First-principles data

RuH(PF₂)(PF₃)(ads) on Ru(0001) by optB88-vdW//rev-vdW-DF2 (remark: the same calculation in rev-vdW-DF2 missed its lab check) → formation energy (against Ru(s), HF(g), PH3(g) and H2(g)) -5.28 eV
Cp adsorbed on Mo(110) precovered with 10.7 O per nm², in-plane cell area 1.12 nm² by RPBE//rev-vdW-DF2 (remark: the same calculation in rev-vdW-DF2 missed its lab check on clean surfaces; the layer has a lower arrangement that the search missed) → formation energy (against CH4(g) and H2(g)) 6.28 eV, change in adsorption energy from the clean surface (positive if weaker) 0.95 eV
N-precovered Rh(111) (4.0 N per nm²) with adsorbed CH₂C(O)CHC(CH)O, in-plane cell area 1.01 nm² by rev-vdW-DF2 (remark: this method missed its lab check on clean surfaces) → formation energy (against CH4(g), H2O(g) and H2(g)) 6.00 eV, change in adsorption energy from the clean surface (positive if weaker) 0.46 eV
N occupying the oxygen site in a-InGaZnO₄, Fermi energy at the conduction band edge, ½N₂ and ½O₂ reference states, O site formerly bound to Ga (1.89 Å), Zn (2.02 Å), In (2.18 Å) by HSE06 hybrid DFT (remark: a learned potential made the glass; not checked against measurements, and a related check on crystals missed; one site in one model) → formation energy (charge +1) 5.85 eV, formation energy (charge -1) 3.63 eV